| Formula | Functional | Lattice constant a [Å] | measured |
|---|---|---|---|
| diamond cubic Si | PBE | 5.477 | a = 5.43 Å (face-centred cubic) |